DFT results

Crystal, Case, Theory, Remark, Harmonic normal-mode frequency [cm^-1]
OH-terminated α-cristobalite SiO2(101) with 4.9 single Si-OH groups per nm², "band of the antisymmetric Si-O stretch of O bonded to two Si (one mode per cell) at the reacting site before the step O-SiMe3* + AlMe2(OiPr) → O-AlMe(OiPr)* + SiMe4 (earlier: SiMe3(NMe2) binds at O-H and loses NMe2 as HNMe2), cell area 1.6 nm²", PBEsol, such values missed their lab check in r2SCAN+rVV10, 1056